Computed values

CaY2Co4Ga2 (space group C2/m) was studied in DFT (r2SCAN), where its net magnetization equals 0.58 μ_B/atom.

NiAg<sub>2</sub>O<sub>3</sub> (space group P-3m1) was studied in r2SCAN+U, where its net magnetization equals 0.00 μ_B/atom.

Ta2MoCo (space group Fm-3m) was studied in DFT (r2SCAN), where its net magnetization equals 0.26 μ_B/atom.

Within DFT (r2SCAN), Ce<sub>4</sub>N<sub>2</sub>S<sub>3</sub> (space group C2/m) is found to have a net magnetization of 0.43 μ_B/atom.

Within r2SCAN+U, NpGdO<sub>4</sub> (space group P4/mmm) is found to have a net magnetization of 1.50 μ_B/atom.

Within r2SCAN+rVV10, C10H10CuN2O6P2 (space group P-1) is found to have a net magnetization of 0.03 μ_B/atom.

Mn<sub>3</sub>ScP<sub>2</sub> (space group C2/m) was studied in DFT (r2SCAN), where its net magnetization equals 0.00 μ_B/atom.

In<sub>5</sub>Ti<sub>2</sub>Zr (space group I4/mmm) was studied in DFT (r2SCAN), where its net magnetization equals 0.00 μ_B/atom.

NpY<sub>2</sub>Na<sub>3</sub>Se<sub>6</sub> (space group C2/m) was studied in r2SCAN+rVV10, where its net magnetization equals 0.00 μ_B/atom.

PuFeTlO<sub>6</sub> (space group P-31c) was studied in DFT (r2SCAN), where its net magnetization equals 0.00 μ_B/atom.

MnRbCsCl<sub>4</sub> (space group P2<sub>1</sub>/m) was studied in r2SCAN+U+rVV10, where its net magnetization equals 0.00 μ_B/atom.

EuPdGa3 (space group Cmcm) was studied in DFT (r2SCAN), where its net magnetization equals 0.00 μ_B/atom.

Within DFT (r2SCAN), RuEu<sub>2</sub>H<sub>6</sub> (space group Fm-3m) is found to have a net magnetization of 1.56 μ_B/atom.

Co<sub>4</sub>Si (space group I4/m) was studied in DFT (r2SCAN), where its net magnetization equals 1.28 μ_B/atom.

V<sub>2</sub>S<sub>9</sub> (space group C2/c) was studied in r2SCAN+rVV10, where its net magnetization equals 0.00 μ_B/atom.

MnHfSb (space group Pnma) was studied in DFT (r2SCAN), where its net magnetization equals 0.00 μ_B/atom.

NpLiBr<sub>5</sub> (space group C2/c) was studied in r2SCAN+rVV10, where its net magnetization equals 0.00 μ_B/atom.

NiBiKBr<sub>6</sub> (space group P312) was studied in r2SCAN+U+rVV10, where its net magnetization equals 0.00 μ_B/atom.

PtNi<sub>14</sub>Mn (space group Amm2) was studied in DFT (r2SCAN), where its net magnetization equals 0.89 μ_B/atom.

Within DFT (r2SCAN), MgCu<sub>3</sub>K<sub>2</sub>F<sub>12</sub> (space group R-3m) is found to have a net magnetization of 0.08 μ_B/atom.

Within DFT (r2SCAN), NiCo<sub>2</sub>Ge<sub>2</sub> (space group Pmma) is found to have a net magnetization of 0.15 μ_B/atom.

NaCoNbSe3 (space group P21/m) was studied in DFT (r2SCAN), where its net magnetization equals 0.00 μ_B/atom.

Within DFT (r2SCAN), MnCu4Zn7 (space group P-1) is found to have a net magnetization of 0.00 μ_B/atom.

Pu<sub>3</sub>ULi<sub>2</sub>S<sub>6</sub> (space group C2/m) was studied in DFT (r2SCAN), where its net magnetization equals 0.00 μ_B/atom.